First-principles data

Q: What does DFT-r2SCAN give for Al4Ta11 (P2/m, no. 10)?
A: The resistivity times mean free path along worst axis is 30.7 ×10⁻¹⁶ Ω m².

Q: What does DFT-r2SCAN give for CuBa2O2Se (P4/mmm, no. 123)?
A: The magnetic moment is 0.0 μB/atom.